DFT results

formula; method; smallest distance between two Ru atoms [angstrom]
hcp Ru (1 1 -2 10)[1-100] symmetric tilt boundary; DFT-r2SCAN; 2.43